Computed values

Task: estimate the PBEsol on rescaled r²SCAN geometries result for a freestanding nanowire (growth direction [10-10], diameter 1.02 nm) of titanium (P63/mmc) (24 atoms per repeat) (remark: not checked against measurements).
Answer: energy per atom relative to the bulk crystal at 0 K 0.936 eV/atom and surface excess energy based on nominal area at 0 K 2.26 J/m^2

Task: estimate the harmonic transition-state theory on RPBE//rev-vdW-DF2 result for the reaction O3* → O2* + O* on Ru(10-15) precovered with 2.2 tmm per nm² (1.35 nm² cell, tmm: trimethylenemethane) (remark: the layer has a lower arrangement that the search missed; the layer rearranges into a higher form than its reference, and a lower one may exist; the search may have missed a lower arrangement of the layer; the barrier may be far too high, as the top wasn't joined to the reactant; any barrier to entering the layer is left out; no saddle, as the path falls straight to the products; further bonds break past the saddle).
Answer: log10 of the reactive sticking coefficient at 300 °C, neglecting site blocking by the layer 0.0

Q: What does G0W0@ωB97X-D3(BJ)//ωB97X-D3(BJ) give for gaseous SnMe3Et (name: ethyltrimethyltin) (remark: not checked against measurements)?
A: The ionization energy of occupied level 8, counted from the highest, degenerate levels grouped is 15.1 eV, the ionization energy of occupied level 9, counted from the highest, degenerate levels grouped is 15.2 eV, the ionization energy of occupied level 10, counted from the highest, degenerate levels grouped is 20.0 eV, the ionization energy of occupied level 11, counted from the highest, degenerate levels grouped is 21.8 eV, the ionization energy of occupied level 12, counted from the highest, degenerate levels grouped is 22.3 eV and the ionization energy of occupied level 13, counted from the highest, degenerate levels grouped is 23.8 eV.

Task: estimate the GGA-PBEsol result for vacancies created by randomly removing Co atoms in dicobalt silicide (Pnma) (6.2 per 100 lattice sites, or 9% of the Co sites, begun with parallel moments) (remark: any ferromagnetism of this host is weak, and may not be real).
Answer: density of states at the Fermi level 0.88 states/(eV atom)

Task: estimate the GGA-PBEsol result for a 5-atom Nb cluster on bare tetragonal W2N(001), of the β-Mo2N type (unreacted with the surface) (remark: the same calculation in r2SCAN+rVV10 missed its lab check; rests on an intact structure that is metastable against reacting with the surface; the surface is metastable, as it has a lower form).
Answer: energy of the heaped or upright form relative to the flat-lying form 0.19 eV

Q: What does ωB97X-D3(BJ) give for the gas-phase abstraction reaction of Cl atoms with SiH(CH3)3 to give Si(CH3)3 and HCl?
A: The doublet TS entropy relative to isolated reactants (T = 298 K, p = 1 bar) is -102.8 J/(mol K) and the ΔZPE‡ (doublet, relative to separated reactants) is -11.7 kJ mol⁻¹.

Task: estimate the LAK on r²SCAN geometries result for an O atom (bonded to 1 In and 2 Ga; to 3 Ga without the defect; 2.73 Å from the defect) at an O vacancy holding one H (charge +1; as H on metal; the missing O was bonded to 1 In and 2 Ga; nearest metals Ga at 1.8 Å, In at 2.3 Å, Ga at 3.0 Å, Ga at 3.6 Å and Ga at 3.7 Å) in amorphous In-Ga oxide (In:Ga = 1:5) (remark: such values missed their lab check; a learned potential made the glass; includes a lasting rearrangement of the glass; the sign means little, as η is near 1).
Answer: C_Q(¹⁷O) 5.34 MHz

Q: What does r²SCAN+rVV10 give for the reaction Zn-O + H2 → Zn-H + H-O of one molecule with one Zn-O bond in Zn2SiO4 with an amorphous structure (at one 3.36 Å bond picked for a low transition state, with the attacked Zn bonded to 3 O, and the leaving O to 1 Si and 2 Zn at angles of 65°, 113° and 139° to the bond, with the molecule beside it, before it reacts) (remark: a learned potential made the glass; other bonds change too)?
A: The distance between the attacked Zn and the leaving O is 3.29 angstrom, the distance of the molecule's attacking hydrogen atom from the attacked zinc atom is 2.18 angstrom, the attacking hydrogen–transferred hydrogen separation is 0.76 angstrom and the distance of the transferred hydrogen atom from the leaving oxygen atom is 2.21 angstrom.

Task: estimate the GGA-PBEsol result for La/Cl co-substituted polar orthorhombic ZrO2, La at 6.25% of the cation sublattice and Cl at 3.12% of the anion sublattice (stress-free, one quasi-random Zr30La2O62Cl2 cell, single domain, axis 1 the long one and 3 along the polarization as counted from fluorite) (remark: not checked against measurements).
Answer: piezoelectric strain coefficient d33 -3.9 pm/V, piezoelectric strain coefficient d31 -2.7 pm/V, piezoelectric strain coefficient d32 -3.1 pm/V, piezoelectric strain coefficient d15 -3.2 pm/V, piezoelectric strain coefficient d24 9.3 pm/V and d33,f of a substrate-clamped film along the c axis -5.75 pm/V

Task: estimate the TASK on r²SCAN geometries result for substitutionally Al-doped MgZnO2 (Pmc21, 6.25% of Mg sites, 1.3×10²¹ cm⁻³) (ordered alloy, periodic array of neutral dopants, at the undoped r2SCAN lattice, no spin-orbit coupling) (remark: the same calculation in HSE06 missed its lab check).
Answer: increase in the optical gap ΔEg,opt (undoped host, rigid bands, equal electron density) 1.032 eV, electron effective mass from the plasma frequency (undoped host, rigid bands, same n) 0.515 m0 and unscreened intraband plasma energy ħω_p of the dopant-free host with the Fermi level rigidly shifted to the same electron density 1.88 eV

Task: estimate the DLPNO-CCSD(T)/CBS//B3LYP-D4 plus ωB97M-V/SMD solvation with no outer waters and a literature proton hydration energy result for the loss of H⁺ and H2O from [Co(C2HO4)(H2O)5]²⁺ to give [Co(C2O4)(H2O)4]⁺ in aqueous solution (ligand, in any protonation state: oxalate) (remark: the same calculation in ωB97M-V/SMD missed its lab check; the method's mean absolute error on like measurements is 4.4 log units; a large T1 diagnostic).
Answer: acid dissociation exponent at 25 °C -15.5

Q: What does DD-PBE0 on HSE06 geometries give for the point defect Mn_Ga in cubic gallium arsenide (charge -1, spin 5/2, about Td symmetry, nucleus: Ga with 4 As at 2.44 to 2.46 Å, 8.03 Å from the atom with the most spin, mean of 12 alike) (remark: the isotropic part lacks core polarization)?
A: The A_iso(⁶⁹Ga) is 2.27 MHz and the axial hyperfine coupling constant b of ⁶⁹Ga (with A∥ = a + 2b) is 0.10 MHz.

Task: estimate the optB88-vdW//rev-vdW-DF2 result for the reaction Rh(CH2CHCHCH2)(Cp)* + H* → Rh(CH2CHCHCH2)* + CpH* on Rh(100) (remark: this method puts whole depositions too far uphill; an adsorbate's ring lies on the surface, and has nearly left its metal).
Answer: reaction energy relative to isolated adsorbed species, without coadsorbate interactions -0.18 eV

Task: estimate the r²SCAN+rVV10 result for a gain peak (mostly the symmetric C-H stretch of CH3 bonded to C; the lower in wavenumber of 2 such) in the infrared difference spectrum (after less before, reacting groups only, field normal to the surface, 20 cm-1 line width) of the step O-H* + GaEt3 → O-GaEt2* + C2H6 on hydroxylated monoclinic HfO2(-111), with 2.3 terminal OH and 2.3 bridging OH per nm² (1.3 nm² cell) (remark: not checked against measurements; the product may have lower forms).
Answer: infrared intensity per cell of a single line as high as the gain peak 27 km/mol

Q: What does r²SCAN+rVV10 give for a gain peak (mostly the antisymmetric C-H stretch of CH3 bonded to O) in the infrared difference spectrum (after less before, reacting groups only, field normal to the surface, 20 cm-1 line width) of the step Si-H* + Hf(MeCp)2Me(OMe) → Si-Hf(MeCp)2(OMe)* + CH4 on dimerized Si(100) slab (2×1 reconstruction, one terminal H per dimer atom) (1.2 nm² cell) (remark: not checked against measurements; the product may have lower forms)?
A: The infrared intensity per cell of a single line as high as the gain peak is 9.6 km/mol.

Q: What does r²SCAN give for interstitial Ir diffusion in niobium nitride (P-6m2) (remark: not checked against measurements)?
A: The migration energy in the (001) plane is 2.00 eV, the upper limit on the migration energy for diffusion in all three dimensions is 2.99 eV and the highest saddle-point energy along the Ir diffusion path relative to bulk Ir is 13.22 eV.

Q: What does rev-vdW-DF2 give for the band of the rock of CH3 bonded to Si (mixed with the antisymmetric Si-C stretch of CH3 bonded to Si; the 3rd highest in wavenumber of 3 such; one mode per cell) at the reacting site before the step O-SiMe3* + WF6 → O-WF5* + SiMe3F (earlier: SiMe3(NMe2) binds at O-H and loses NMe2 as HNMe2) on α-cristobalite SiO2(101) surface with 4.9 single silanol groups per nm² (1.6 nm² cell) (remark: such values missed their lab check in r2SCAN+rVV10)?
A: The harm. freq. is 678 cm⁻¹.

Task: estimate the rev-vdW-DF2//r²SCAN+rVV10 result for the reaction H(g) + H* → H2(g) (abstraction by a radical) at a surface C atom on H-terminated (110) face of diamond (1.07 nm² cell) (remark: not checked against measurements).
Answer: binding energy before reaction (negative if bound) -0.15 eV, energy of reaction between isolated reactants and isolated products -0.52 eV, energy change from separated reactants to products still adsorbed on the surface -0.61 eV and energy of desorption of the gaseous product 0.09 eV

Q: What does ωB97M-V/SMD//B3LYP-D4 give for the fourth transition state in the aqueous cleavage of the Si-N bond of SiF3-NHSiH3 (a cluster model of silicon nitride) by HF2⁻ (4 further explicit waters, etchant at 1 mol/L, associative path; at this point: Si-N breaks and H transfer)?
A: The Wiberg bond index of the Si–N bond to the leaving group is 0.04, the IAO atomic charge at the Si centre is 2.04 e and the partial charge on the leaving nitrogen from intrinsic atomic orbital analysis is -1.02 e.

Q: What does r²SCAN give for Be diffusion via vacancies in RuTi (Pm-3m) (on Ru's site, paired with a vacancy of Ru) (remark: a structure wasn't relaxed in its final electronic state)?
A: The Bader charge on Be at the saddle point is 1.40 e, the μ(Be) at the transition state is 0.01 μ_B, the relaxation volume at the saddle point is -2.7 Å³, the d_min(Be-Ru) at the TS is 2.19 angstrom and the d_min(Be-Ti) at the TS is 2.57 angstrom.

Task: estimate the rev-vdW-DF2 result for AlH2(N(CH3)2) adsorbed on Al/Ru-terminated RuAl(110) (remark: this method missed its lab check on binding energies).
Answer: harmonic Gibbs free energy of adsorption at 10 Pa and 200 °C -2.59 eV, harmonic Gibbs free energy of adsorption at 10 Pa and 300 °C -2.34 eV and harmonic Gibbs free energy of adsorption at 10 Pa and 400 °C -2.10 eV

Task: estimate the optB86b-vdW result for a bilayer of GaSe-type Ga2SSe (S-Ga-Ga-Se from the bottom) on SnS2 sliding from AbC AccA to AbC BaaB stacking (sites lettered from the bottom, anions in capitals, strained to a common lattice) (remark: not checked against measurements).
Answer: in-plane lattice constant 3.677 angstrom, Δ(V_vac,top − V_vac,bottom) -52.3 mV and 2D switchable OOP polarization (half the absolute change in dipole moment per area) 0.232 pC/m

Task: estimate the r²SCAN ΔSCF on r²SCAN+rVV10 geometries result for a C atom (bonded to 3 H and N; one of 6 alike) of intact adsorbed In(NMe2)3 on amorphous InGaZnO4 bearing 6.9 OH groups per square nanometer (coverage 0.86 per nm²) (remark: its lab check passed, but had no case like this; one small patch, and a learned potential made the glass; the surface is metastable, as it has a lower form).
Answer: BE(C 1s) relative to E_vac of the surface prior to adsorption (single-line experimental calibration) 290.65 eV

Q: What does r²SCAN give for Be diffusion via vacancies in molybdenum mononitride (Pnma) (on Mo's site, paired with a vacancy of Mo, axes b < c < a) (remark: a structure wasn't relaxed in its final electronic state)?
A: The Bader charge on Be at the saddle point is 1.69 e, the μ(Be) at the transition state is 0 μ_B, the relaxation volume at the saddle point is -6.2 Å³ and the d_min(Be-N) at the TS is 1.75 angstrom.

Q: What does r²SCAN give for an O atom (bonded to 4 In; 2.93 Å from the defect) at interstitial H (charge -1; as H on metal; nearest metals In at 1.7 Å, In at 2.7 Å, In at 2.9 Å, In at 3.3 Å and In at 3.4 Å) in amorphous indium-gallium oxide (2:1 In:Ga) (remark: such values missed their lab check; a learned potential made the glass; usually not the lowest form at this charge; includes a lasting rearrangement of the glass)?
A: The C_Q(¹⁷O) is -3.55 MHz and the EFG asymmetry parameter η is 0.46.

Task: estimate the HSE result for the La_Hf-Sc_Hf complex in ordered Hf0.5Zr0.5O2 (Pc) (polar orthorhombic phase, Hf and Zr in alternate (001) planes, charge -1, spin 1/2, about C1 symmetry, nucleus: Zr with 7 O at 2.02 to 2.29 Å, 2.09 Å from the atom with the most spin) (remark: this charge is never the stable one; the isotropic part is numerically unsure by about 3 MHz; the isotropic part lacks core polarization).
Answer: zirconium-91 principal hyperfine coupling (smallest in magnitude) 14.2 MHz, zirconium-91 principal hyperfine coupling (intermediate in magnitude) 14.7 MHz and zirconium-91 principal hyperfine coupling (largest in magnitude) 16.6 MHz

Task: estimate the harmonic transition-state theory on optB88-vdW//rev-vdW-DF2 result for the reaction dmap* + HI* → Hdmap* + I* on Cu(111) (Hdmap: 1-dimethylamino-2-propanol, dmap: 1-dimethylamino-2-propoxide) (remark: the same calculation in rev-vdW-DF2 missed its lab check on barriers; a lower path, on which other bonds change too, may exist).
Answer: log10(kf/s⁻¹) at 200 °C, per site at unit coverages 8.4, log10(kf/s⁻¹) at 300 °C, per site at unit coverages 9.0, log10(kf/s⁻¹) at 400 °C, per site at unit coverages 9.5 and log10 of the reverse rate coefficient in s⁻¹ per surface site at 300 °C, for unit coverages of the reacting species -1.1

Q: What does GGA-PBEsol give for an ordered substitutional alloy with Ge occupying 1/16 of the W sites in tungsten (Im-3m) (neutral W15Ge cell of symmetry Pm-3m)?
A: The mean lattice parameter ⟨a⟩ (host-cell basis) is 3.147 angstrom.

Task: estimate the r²SCAN+rVV10 result for S on O's site near the interface of amorphous HfO2 on monolayer WS2 (1.3 Å into the amorphous HfO2 from interface 1, at a site bonded to 3 Hf) (remark: one site in one model; a metastable level in HSE06; includes a wider rearrangement of the stack; the same calculation in HSE06 missed its lab check).
Answer: (+2/+1) charge transition level above the VBM of monolayer WS2 0.69 eV

Task: estimate the RPBE result for Re on Co's site next to a vacancy of Co in hcp Co (P63/mmc) (in the lowest form on its migration path) (remark: a rival form or path lies close; this method missed its lab check).
Answer: lowest eigenvalue of the elastic dipole tensor (positive for lattice expansion) -1.8 eV, intermediate eigenvalue of the elastic dipole tensor (positive for lattice expansion) -0.5 eV and maximum eigenvalue of the elastic dipole tensor Pij (positive = expansive) 0.9 eV

Q: What does rev-vdW-DF2 give for cyclo-[CH2CH2CH2CHCH] on Al-terminated Ni2Al3(10-11) (remark: this method missed its lab check)?
A: The surface binding energy of the adsorbate, Eb (negative if bound) is -1.64 eV and the energy of formation from CH4(g) and H2(g) is 3.17 eV.

Task: estimate the RPBE//rev-vdW-DF2 result for Al(CH3CH(CH2)CH3)2Cl adsorbed on Al/Cu-terminated η2-CuAl(001) (axes b < c < a) (remark: the same calculation in rev-vdW-DF2 missed its lab check).
Answer: surface binding energy of the adsorbate, Eb (negative if bound) -0.33 eV and E_f (vs. Al(s), CH4(g), HCl(g), H2(g)) 4.92 eV